Simulation summary

With r²SCAN+rVV10, averaged at 300 K, we obtain for full-Heusler Ba2AuSb a mean hole mass of 0.28 mₑ.
With r²SCAN, averaged at 300 K, we obtain for double perovskite Ba2ScNbO6 a mean hole mass of 2.08 mₑ.
With a calculation of effective masses (r²SCAN on HSE06+D3's structure, without spin-orbit coupling), we obtain for ordered Zr0.5Ti0.5S2 [No. 10] a mean hole mass of 0.52 mₑ, a hole mass in the lightest direction of 0.20 mₑ, a hole mass in the heaviest direction of 2.32 mₑ, a density-of-states mass of the holes of 1.34 mₑ, a holes' distance to the next band at their edge of 0.22 eV and a holes' least distance to the next band, among the states near their edge of 0.14 eV.
Calculations on UO2(OH)2·H2O [No. 30] with r²SCAN+rVV10, averaged at 300 K yield a mean hole mass of 4.92 mₑ.
Calculations on MnO [No. 194] with r²SCAN+U, averaged at 300 K yield a mean hole mass of 1.78 mₑ.
With r²SCAN, averaged at 300 K, we obtain for NaBa2PuO6 [No. 14] a mean hole mass of 7.31 mₑ.
Calculations on LiGaS2 [I-42d] with r²SCAN, averaged at 300 K yield a mean hole mass of 0.98 mₑ.
With r²SCAN+rVV10, averaged at 300 K, we obtain for Rb2HgTe2 [No. 72] a mean hole mass of 1.48 mₑ.